TaRh₂Pt₄ [#12]
functional: r2SCAN meta-GGA
ΔHf: -0.44 eV atom⁻¹